Simulation summary

PBE gives the (111) RhSi2 surface in Fm-3m, cubic a work function of 4.96 eV.
PBE hop and exchange barriers with kinetic Monte Carlo predicts that Rh/Rh(100) at 520 K and 0.03 ML/s has an atoms exchanged into the seed of 0.0 %.